When the (010) surface of Ti6CoCu5 (space group Cmm2) (19.4 Å film) is calculated with DFT-LDA, the calculated energy band gap is 0.0 eV. We ran hybrid DFT (HSE06) on the (11$\bar{2}$0) rhombohedral NiCuAl$_{3}$ surface (space group R3m) (4.2 Å thick) (remark: doubtful: it includes the strain energy of another functional's geometry) and found that its E$_{surf}$ is 1.5 J m⁻². We ran hybrid DFT (HSE06) on the (100) surface of FePd2Cu (space group I4/mmm) (5.8 Å film) (remark: doubtful: it includes the strain energy of another functional's geometry) and found that its E$_{surf}$ is 1.5 J m⁻². We ran hybrid DFT (HSE06) on triclinic RbLiSnBr$_{5}$Cl (space group P1) and found that its average bond length from Br to its 2 closest atoms is 2.688 Å.